Within LAK on r2SCAN geometries, a Ga atom (bonded to 4 O; 3.98 Å from the defect) at an O vacancy (charge +2; the missing O was bonded to 3 Ga; nearest metals Ga at 2.0 Å, Ga at 2.1 Å, Ga at 2.7 Å, Ga at 3.0 Å and Ga at 3.0 Å) in amorphous Ga2O3 (remark: such values missed their lab check; a learned potential made the glass) is found to have a NQCC C_Q for Ga-71 of -7.8 MHz.

A Ga atom (bonded to 4 O; 3.65 Å from the defect) at interstitial H (charge -1; as a hydroxyl; nearest metals Ga at 2.4 Å, Zn at 2.6 Å, In at 2.7 Å, In at 2.7 Å and Zn at 3.0 Å) in non-crystalline In–Ga–Zn oxide with [In]:[Ga]:[Zn] = 1:3:6 was studied in LAK on r2SCAN geometries (remark: such values missed their lab check; a learned potential made the glass; metals trap two of the electrons, and in HSE06 such forms are almost never as stable as charge +1), where its NQCC C_Q for Ga-71 equals 23.0 MHz.